CrRu₂Zn (space group No. 123) by PBEsol => B_0 246 GPa
Hf₂Ta₂V₃C₇ (space group No. 160) by MACE-MPA-0 (machine-learned potential) => B_0 306 GPa
Ag₃AuHg₄S₄ (space group No. 2) by MACE-MPA-0 (machine-learned potential) => B_0 18 GPa
Ga₂AlAsTe₂S (space group No. 8) by r2SCAN => B_0 39 GPa
Sc6As2S (space group C2/m) by SevenNet-l3i5 (machine-learned potential) => B_0 75 GPa
BaCaGa (space group No. 129) by PBEsol => B_0 22 GPa
UAu2Al2 (space group Cmme) by SevenNet-0 (machine-learned potential) (remark: not the ground state) => B_0 111 GPa
ordered VSe₀.₂₅S₀.₇₅ (space group No. 6) by PET-OMat-S (machine-learned potential) => B_0 122 GPa
ordered Hg₀.₂₅Zn₀.₇₅S (space group No. 38) by PET-MAD-S 1.6+D3(BJ) (machine-learned potential) => B_0 72 GPa
Ti₃Ni₁₃ (space group No. 187) by MEAM (force field) => B_0 161 GPa
CsSrBi (space group No. 129) by PBEsol => B_0 15 GPa
Au₈CuIn₂ (space group No. 71) by PET-MAD-S 1.6 (machine-learned potential) => B_0 102 GPa
SnSi₂Ge₃ (space group No. 20) by PET-OMat-S (machine-learned potential) => B_0 61 GPa
Co₈Ga (space group No. 139) by PET-OMat-S (machine-learned potential) => B_0 169 GPa
AgCuHgSiS₄ (space group No. 82) by PBEsol => B_0 77 GPa
Au₂HgSiSTeSe₂ (space group No. 8) by PBEsol => B_0 37 GPa
Fe₄Ir (space group No. 87) by PET-OMat-S (machine-learned potential) => B_0 142 GPa
Ir₂ZnGa (space group No. 123) by PBEsol => B_0 244 GPa
ZrCuSn (space group P63mc) by MACE-MPA-0 (machine-learned potential) => B_0 117 GPa
Ti₂Pt₂InBi (space group No. 122) by PBEsol => B_0 136 GPa
Ca₃PtAl₃Sn₂ (space group No. 189) by PET-MAD-S 1.6 (machine-learned potential) => B_0 62 GPa
CdHg₅Se₆ (space group No. 157) by PET-OMAD-S+D3(BJ) (machine-learned potential) => B_0 55 GPa
Fe2Pt2Ni3 (space group C2/m) by MACE-MPA-0 (machine-learned potential) => B_0 201 GPa
WFe₅Al₄ (space group No. 123) by PBEsol => B_0 204 GPa
Ta₂CoSi₂ (space group No. 12) by PBEsol => B_0 235 GPa
BaSrLa₂Co₄O₁₀ (space group No. 139) by SevenNet-l3i5 (machine-learned potential) => B_0 121 GPa
MgAl₂SnO₆ (space group No. 146) by r2SCAN => B_0 205 GPa
SnSi₇GeC (space group No. 8) by PBEsol => B_0 93 GPa
YHfPt₄Ga₂ (space group No. 187) by PET-OMat-S (machine-learned potential) => B_0 147 GPa
Be2Si2As3P (space group Pm) by SevenNet-0 (machine-learned potential) => B_0 67 GPa
Ni2AuCuSn4 (space group P-3m1) by MACE-MPA-0 (machine-learned potential) => B_0 86 GPa
Na₃LiCu₂As₂ (space group No. 6) by PET-MAD-S 1.6 (machine-learned potential) => B_0 32 GPa